Computed values

| Formula | Space group | Method | Result |
|---|---|---|---|
| Ti<sub>2</sub>VO<sub>2</sub>(PO<sub>4</sub>)<sub>2</sub> | P2<sub>1</sub>/c | r2SCAN+U | ΔE to next VB (same spin) 0.08 eV |
| SrAgPb<sub>2</sub>Cl<sub>8</sub> | P2/m | r2SCAN+rVV10 | calculated band gap E<sub>g</sub> 0.00 eV |
| SrPtSn | P21/c | HSE06 | calculated band gap E<sub>g</sub> 0.00 eV |
| KTl<sub>2</sub>RhBr<sub>6</sub> | P2<sub>1</sub>/c | r2SCAN+rVV10 | potassium 3p occupation number per atom 6.0; DOS-weighted average of E − E<sub>VBM</sub> over occupied K 3p states -13.03 eV; thallium 6s occupation number per atom 1.9; DOS-weighted average of E − E<sub>VBM</sub> over occupied Tl 6s states -3.78 eV; thallium 6p occupation number per atom 0.9; rhodium 4d occupation number per atom 7.8 |